initially bare TiN(100), then modified (N replaced by 2 O: 5.6 per nm²), recoil ejection of O from the surface, kick along the outward normal to the O atom, which has 2 O-Ti bonds to the surface and lies 0.02 Å below the highest atom, 0.71 nm² cell at 0 K, one trajectory after a recoil of 11.93 eV / r2SCAN molecular dynamics / greatest force pulling the O back: 4.31 eV/Å / rise of the O at the greatest force: 0.98 Å / angle of its flight from the normal (as the O comes clear): 41 degrees / kinetic energy of its lateral motion (as the O comes clear): 1.13 eV / kinetic energy of the slab (as the O comes clear): 1.16 eV / largest displacement in the slab (as the O comes clear): 0.57 Å
α-cristobalite SiO2(101) with 4.9 Si-H per nm², recoil ejection of O from the surface, kick along the outward normal to the O atom, which has 2 O-Si bonds to the surface and lies 1.34 Å below the highest atom, 1.63 nm² cell at 0 K, one trajectory after a recoil of 12.53 eV / r2SCAN molecular dynamics / greatest force pulling the O back: 7.25 eV/Å / rise of the O at the greatest force: 0.98 Å / angle of its flight from the normal (as the O comes clear): 52 degrees / kinetic energy of its lateral motion (as the O comes clear): 0.39 eV / kinetic energy of the slab (as the O comes clear): 2.08 eV / largest displacement in the slab (as the O comes clear): 0.80 Å
fluorinated monoclinic HfO2(001), with 7.6 bridging F per nm², recoil ejection of O from the surface, kick along the outward normal to the O atom, which has 2 O-Hf bonds to the surface and lies 0.21 Å below the highest atom, 1.06 nm² cell at 0 K, one trajectory after a recoil of 10.74 eV / r2SCAN molecular dynamics / greatest force pulling the O back: 6.61 eV/Å / rise of the O at the greatest force: 0.89 Å / angle of its flight from the normal (as the O comes clear): 21 degrees / kinetic energy of its lateral motion (as the O comes clear): 0.12 eV / kinetic energy of the slab (as the O comes clear): 0.21 eV / largest displacement in the slab (as the O comes clear): 0.21 Å
initially adsorbate-free W(110) slab with O added at an areal density of 4.7 nm⁻², recoil ejection of O from the surface, kick along the outward normal to the O atom, which has 3 O-W bonds to the surface and lies 0.01 Å below the highest atom, 0.85 nm² cell at 0 K, one trajectory after a recoil of 7.779 eV / r2SCAN molecular dynamics / greatest force pulling the O back: 5.46 eV/Å / rise of the O at the greatest force: 0.71 Å / angle of its flight from the normal (as the O comes clear): 5 degrees / kinetic energy of its lateral motion (as the O comes clear): 0.00 eV / kinetic energy of the slab (as the O comes clear): 0.13 eV / largest displacement in the slab (as the O comes clear): 0.08 Å
bare α-Al2O3(0001), recoil ejection of O from the surface, kick along the outward normal to the O atom, which has 3 O-Al bonds to the surface and lies 0.14 Å below the highest atom, 1.37 nm² cell at 0 K, one trajectory after a recoil of 14.14 eV / r2SCAN molecular dynamics / greatest force pulling the O back: 5.25 eV/Å / rise of the O at the greatest force: 1.25 Å / angle of its flight from the normal (as the O comes clear): 40 degrees / kinetic energy of its lateral motion (as the O comes clear): 0.89 eV / kinetic energy of the slab (as the O comes clear): 1.35 eV / largest displacement in the slab (as the O comes clear): 1.12 Å